Simulation summary

With r2SCAN, we obtain for Nb6CN5 (space group No. 164) an average DOS within approximately ±0.4 eV of the Fermi level of 0.435 states/eV per atom. With rev-vdW-DF2, we obtain for HgBiAs (space group P3m1) an average DOS within approximately ±0.4 eV of the Fermi level of 0.260 states/eV per atom.